With r2SCAN+rVV10, we obtain for the γ-Bi₂MoO₆(120)/orthorhombic InPO₄(010) interface a work of separation of 0.85 J/m², a shortest distance across of 2.03 Å and an interface dipole of -0.62 eV.